Calculated properties

When the gas-phase dissociation Ir(MeCp)(C2H4)⁻ → Ir(C2H4) + MeCp⁻ is calculated with ωB97M-V//ωB97X-D3(BJ) (remark: not checked against measurements), the reaction energy for dissociation at 0 K is 3.11 eV.
We ran ωB97M-V//ωB97X-D3(BJ) on the gas-phase dissociation HfH2⁺ → HfH + H⁺ (remark: not checked against measurements) and found that its reaction energy for dissociation at 0 K is 9.27 eV.
We ran ωB97M-V//ωB97X-D3(BJ) on the gas-phase dissociation MoO2Cl(OEt)⁻ → MoOCl(OEt)⁻ + O (remark: not checked against measurements; unsure, as CCSD(T) disagrees) and found that its reaction energy for dissociation at 0 K is 6.52 eV.
We ran ωB97M-V//ωB97X-D3(BJ) on the gas-phase reaction Zn(NCO)2⁻ → Zn(NCO)⁻ + NCO (remark: not checked against measurements) and found that its reaction energy for dissociation at 0 K is 3.40 eV.
We ran ωB97M-V//ωB97X-D3(BJ) on the gas-phase dissociation SiHEt2⁻ → SiHEt⁻ + C2H5 (remark: not checked against measurements) and found that its reaction energy for dissociation at 0 K is 2.88 eV.
When the gas-phase dissociation ZnEt(CF3)⁻ → ZnEt + CF3⁻ is calculated with ωB97M-V//ωB97X-D3(BJ) (remark: not checked against measurements), the reaction energy for dissociation at 0 K is 1.60 eV.
When SnBrI3⁺ → SnI3⁺ + Br (gas phase) is calculated with ωB97M-V//ωB97X-D3(BJ) (remark: not checked against measurements), the reaction energy for dissociation at 0 K is 1.23 eV.
We ran ωB97M-V//ωB97X-D3(BJ) on the gas-phase dissociation MeN=CH2⁺ → CH2NCH2⁺ + H (parent molecule: N-methylmethanimine) (remark: not checked against measurements) and found that its reaction energy for dissociation at 0 K is 1.53 eV.
When the gas-phase dissociation SnMe2I⁻ → SnMe2⁻ + I is calculated with ωB97M-V//ωB97X-D3(BJ) (remark: not checked against measurements), the reaction energy for dissociation at 0 K is 3.50 eV.
When the gas-phase dissociation ZnCl(OEt)⁻ → ZnCl + OEt⁻ is calculated with ωB97M-V//ωB97X-D3(BJ) (remark: not checked against measurements), the reaction energy for dissociation at 0 K is 2.68 eV.
When the gas-phase dissociation GaMe2(NSi2H6)⁺ → GaMe(NSi2H6)⁺ + CH3 is calculated with ωB97M-V//ωB97X-D3(BJ) (remark: not checked against measurements), the reaction energy for dissociation at 0 K is 0.93 eV.
We ran ωB97M-V//ωB97X-D3(BJ) on gas-phase fragmentation of the TaHF3⁻ anion to F⁻ and neutral TaHF2 (remark: not checked against measurements; a ground state's spin is unsure) and found that its reaction energy for dissociation at 0 K is 3.93 eV.